First-principles data

Formula; Space group; System; experiment; Method; Remark; Result
α-Ga2O3; R-3c; -; -; PBE; doubtful: it includes the strain energy of another functional's geometry; structural energy difference relative to the C2/m form -23.99 meV/atom
Cu6Sn5; C2/c; (001) in-plane biaxial strain of -1%; -; PET-MAD-S 1.6 (machine-learned potential); -; "strain energy 1.640 meV/atom; average in-plane stress (tensile positive) -1.510 GPa"
Zn3InGaO6; R3m; -; -; PET-OMAD-S (machine-learned potential); -; V/N 11.8 Å^3/atom
WAsI; P-6m2; -; -; LDA; -; N(E) within ~0.2 eV of E_F 0.737 states/eV per atom
B1 InN; -; -; InN (wurtzite, P63mc): band gap 0.7 eV (298 K, approximate); HSEsol; -; calculated minimum vertical band gap 1.756 eV
RuIr; Pm-3m; -; -; r²SCAN; doubtful; V/N 14.8 Å^3/atom
CdZn3Te4; Cm; (001) in-plane biaxial strain of -1.5%; -; GLLB-SC; -; average electron effective mass 0.11 m0
Si3N2P2; P21/m; cell parameters taken from Ge3N2P2; -; PBEsol; without LO-TO splitting; maximum zone-center phonon frequency (no LO-TO splitting) 877 1/cm